First-principles data

| crystal | space group | case | functional | atomic volume [Å³/atom] |
|---|---|---|---|---|
| CuO4V | Imma | [001] axis strained uniaxially by +2% | PBE | 12 |